Crystal; Symmetry; System; Theory; Remark; Result
IrPtNi2GeSi3; Pm, no. 6; m/n superlattice, m = 2, n = 2; DFT-PBEsol; -; density of states within about 0.4 eV of the Fermi level 0.269 states/eV per atom
HfZrTi2Si2Ge2; Pm, no. 6; m/n superlattice, m = 1, n = 1; DFT (LDA); -; volume 16.0 Å³/atom
ordered Al0.5Ga0.5P; P-4m2, no. 115; m/n superlattice, m = 1, n = 1; DFT-PBE; -; volume 20.9 Å³/atom
KNaLi2Te2; Pccm, no. 49; m/n superlattice, m = 2, n = 2; DFT (LDA); -; volume 25.5 Å³/atom
Ge2SnSiO8; P1; 1 + 1 superlattice; HSEsol; -; theoretical band gap 4.83 eV
PdPtAs4; P-1, no. 2; m/n superlattice, m = 1, n = 1; DFT-PBE; -; volume 20.7 Å³/atom
Cd2Zn2Se2TeS; P3m1, no. 156; m/n superlattice, m = 2, n = 2; MACE-MPA-0+D3(BJ) (machine-learned potential); -; volume 26.3 Å³/atom
niobium disulfide (NbS2); -; ultrathin sheet; DFT (LDA); doubtful: it includes the strain energy of another functional's geometry; energy of formation -1.18 eV/atom
In2GaSb3; P3m1, no. 156; -; DFT-PBE; -; volume 34.4 Å³/atom
ZrPtSi2; Pmn2_1, no. 31; -; PET-OMAD-S (machine-learned potential); -; volume 15.4 Å³/atom
PdAuBi8; C222; -; MACE-MPA-0 (machine-learned potential); -; energy of formation -0.07 eV/atom
HfCo2Ge; P4/mmm; -; DFT (LDA); -; theoretical band gap 0.00 eV